* hexagonal La₅Pb₃S (No. 193): DFT (r2SCAN) states at the Fermi level per eV per atom of its element (La 5d) 0.73, states at the Fermi level per eV per atom of its element (La 4f) 0.050, states at the Fermi level per eV per atom of its element (Pb 6s) 0.005, states at the Fermi level per eV per atom of its element (Pb 6p) 0.087, states at the Fermi level per eV per atom of its element (S 3p) 0.026
* tetragonal In₈Sn (No. 139): DFT (r2SCAN) states at the Fermi level per eV per atom of its element (In 5s) 0.10, states at the Fermi level per eV per atom of its element (In 5p) 0.26, states at the Fermi level per eV per atom of its element (Sn 5s) 0.074, states at the Fermi level per eV per atom of its element (Sn 5p) 0.34
* rhombohedral Ag₆PdF₁₂ (No. 148): DFT (r2SCAN) states at the Fermi level per eV per atom of its element (Ag 4d) 0.86, states at the Fermi level per eV per atom of its element (Pd 4d) 0.21, states at the Fermi level per eV per atom of its element (F 2p) 0.19
* Sr3AgSn2 (Pnma): DFT (r2SCAN) states at the Fermi level per eV per atom of its element (Sr 4d) 0.44, states at the Fermi level per eV per atom of its element (Ag 4d) 0.11, states at the Fermi level per eV per atom of its element (Sn 5s) 0.011, states at the Fermi level per eV per atom of its element (Sn 5p) 1.44